Simulation summary

alpha-cristobalite SiO2 (101) surface carrying 4.9 × 10¹⁴ single silanols/cm², loss peak (mostly the antisymmetric Si-O stretch of O bonded to two Si) in the infrared difference spectrum (after less before, reacting groups only, field normal to the surface, 20 cm-1 line width) of the step Si-O-H* + HfCl4 → Si-O-HfCl3* + HCl (earlier: SiCl4 binds at O-H and loses Cl as HCl, then H2O replaces the grafted group's Cl with OH, releasing HCl (three times)), in-plane cell area of 1.6 nm²; r²SCAN+rVV10 (remark: not checked against measurements; the product may have lower forms); IR int. loss (normalized per cell, height-matched single line) 53 km/mol
amorphous InGaZnO4 with 6.9 OH per nm², loss peak (mostly the antisymmetric C-H stretch of CH3 bonded to C) in the infrared difference spectrum (after less before, reacting groups only, field normal to the surface, 20 cm-1 line width) of the step O-H* + O-SiH2(NEt2)* → (O)2SiH2* + HNEt2 (earlier: SiH2(NEt2)2 binds at O-H and loses NEt2 as HNEt2), 1.2 nm² cell; r²SCAN+rVV10 (remark: not checked against measurements; one small patch, and a learned potential made the glass; the product may have lower forms); IR int. loss (normalized per cell, height-matched single line) 36 km/mol